Computed values

Ni diffusion along the Σ5 (001) twist grain boundary in fcc Cu
functional: DFT-r2SCAN
remark: this method missed its lab check; may depend on the cell's width
energy of the Ni interstitial or interstitialcy above the most stable state of Ni there: 0.69 eV